First-principles data

La1 Nb8 O14 in No. 55
functional: r2SCAN meta-GGA
electronic density of states at the Fermi level N(EF): 0.16 per eV per atom

Sr2Ni12Ge7 in P-6
functional: r2SCAN meta-GGA
electronic density of states at the Fermi level N(EF): 0.63 per eV per atom